Calculated properties

r2SCAN+rVV10 with HSE06 band edges gives a B substitutional on P in zinc blende InP (remark: further charges may be stable) a FWHM at 300 K of the luminescence from hole capture by a centre of charge -2 of 0.21 eV. r2SCAN with HSE06 band edges gives a Zn-on-Ti antisite in ZnTi(BO3)2 in P2_1/c (remark: further charges may be stable) a PL FWHM (300 K, electron capture, initial charge -1) of 0.75 eV. r2SCAN with HSE06 band edges predicts that N on O's site in BaAs2O6 in C2/c (site 8f at 0.18 0.38 0.04) has a PL FWHM (300 K, electron capture, initial charge 0) of 0.73 eV. r2SCAN with HSE06 band edges predicts that interstitial Cu in beta-PtO2 in Pnnm has a FWHM at 300 K of the luminescence from hole capture by a centre of charge +1 of 0.19 eV.